Q: What does derived from Berry phases for the Born charges (r²SCAN+U) give for the niobium manganese phosphide NbMn2P12 (C2/c)?
A: The average Born effective charge of Mn is -4.37 e.